| Compound | Case | Functional | Remark | Result |
|---|---|---|---|---|
| Cu-for-Ti substitution in amorphous Ti42C17N41 | site average | RPBE on r2SCAN geometries | not checked against measurements; a learned potential made the glass; some hops differ from the host atom's; sites were chosen for an easy hop of the host's atom | energy gained on bringing a Ti vacancy from far away to a neighbouring site 0.40 eV |
| B on Ti's site in amorphous Ti42C17N41 | mean over sites | r2SCAN | not checked against measurements; a learned potential made the glass; some hops differ from the host atom's; sites were chosen for an easy hop of the host's atom | energy gained on bringing a Ti vacancy from far away to a neighbouring site 0.37 eV; ΔEa vs Ti self-diffusion, vacancy hop (barrier difference − binding) 0.44 eV |
| Ta on Ti's site in amorphous Ti42Si8N50 | mean over sites | r2SCAN | not checked against measurements; a learned potential made the glass; sites were chosen for an easy hop of the host's atom | energy gained on bringing a Ti vacancy from far away to a neighbouring site 0.08 eV; barrier to jump into a neighbouring Ti vacancy 1.42 eV |
| Mo-for-Ti substitution in amorphous TiN | site average | PBEsol on r2SCAN geometries | not checked against measurements; a learned potential made the glass; sites were chosen for an easy hop of the host's atom | energy gained on bringing a Ti vacancy from far away to a neighbouring site -0.05 eV |
| Ru-for-Ti substitution in amorphous Ru50Ti50 | site average | PBEsol on r2SCAN geometries | not checked against measurements; a learned potential made the glass; only 1 site gave a value; sites were chosen for an easy hop of the host's atom | energy gained on bringing a Ti vacancy from far away to a neighbouring site 0.03 eV; barrier to jump into a neighbouring Ti vacancy 1.35 eV |
| W-for-Ti substitution in amorphous TiSi | site average | RPBE on r2SCAN geometries | not checked against measurements; a learned potential made the glass; some hops differ from the host atom's; sites were chosen for an easy hop of the host's atom | energy gained on bringing a Ti vacancy from far away to a neighbouring site -0.07 eV; ΔEa vs Ti self-diffusion, vacancy hop (barrier difference − binding) 0.45 eV |
| Hf on Ti's site in amorphous TiN | mean over sites | RPBE on r2SCAN geometries | not checked against measurements; a learned potential made the glass; sites were chosen for an easy hop of the host's atom | energy gained on bringing a Ti vacancy from far away to a neighbouring site 0.18 eV; barrier to jump into a neighbouring Ti vacancy 1.60 eV; ΔEa vs Ti self-diffusion, vacancy hop (barrier difference − binding) 0.30 eV |
| Rh on Ti's site in amorphous Ru50Ti50 | mean over sites | RPBE on r2SCAN geometries | not checked against measurements; a learned potential made the glass; only 1 site gave a value; sites were chosen for an easy hop of the host's atom | energy gained on bringing a Ti vacancy from far away to a neighbouring site 0.03 eV; barrier to jump into a neighbouring Ti vacancy 0.96 eV |
| Ru on Ti's site in amorphous Ti38B25N37 | mean over sites | RPBE on r2SCAN geometries | not checked against measurements; a learned potential made the glass; some hops differ from the host atom's; sites were chosen for an easy hop of the host's atom | energy gained on bringing a Ti vacancy from far away to a neighbouring site -0.09 eV |